{"compound": "Hf5NbN6", "space_group": "C2/m", "system": "-1% uniaxial strain along [100]", "method": "PBEsol", "density of states within about 0.4 eV of the Fermi level [states/eV per atom]": 0.313, "energy relative to the unstrained cell [meV/atom]": 1.522, "uniaxial stress, positive in tension [GPa]": -4.399}